Computed values

According to r2SCAN, C8H18Cl4N2O4Pt (P2_1/c, monoclinic) has a bandgap (r2SCAN, SOC not included) of 2.48 eV. According to r2SCAN, C7H3KN2O6 (C2/c) has a bandgap (r2SCAN, SOC not included) of 1.99 eV. According to r2SCAN, C7H6N4S (P-1, triclinic) has a bandgap (r2SCAN, SOC not included) of 2.15 eV. At the r2SCAN level, Cs2CuAsO4 (P21/m) shows a bandgap (r2SCAN, SOC not included) of 2.61 eV. At the r2SCAN level, Ca2HgO2Cl2 (C2/m, monoclinic) shows a bandgap (r2SCAN, SOC not included) of 3.88 eV. At the r2SCAN level, CaCu2SnS4 (I-42m, tetragonal) shows a bandgap (r2SCAN, SOC not included) of 0.98 eV. According to r2SCAN, Na3Sr2TaS6 (C2/m) has a bandgap (r2SCAN, SOC not included) of 1.95 eV. At the r2SCAN level, NaH2F3 (Pnma, orthorhombic) shows a bandgap (r2SCAN, SOC not included) of 8.18 eV. At the r2SCAN level, cerium(IV) molybdate (CeMo2O8) (P-3m1, trigonal) shows a bandgap (r2SCAN, SOC not included) of 2.22 eV. At the r2SCAN level, C6H4O2N2 (P-1, triclinic) shows a bandgap (r2SCAN, SOC not included) of 2.02 eV. According to r2SCAN, C4H10Cl2GaN (P2_1/c, monoclinic) has a bandgap (r2SCAN, SOC not included) of 5.23 eV. According to r2SCAN, SrGe(PO4)2 (C2/c) has a bandgap (r2SCAN, SOC not included) of 5.30 eV.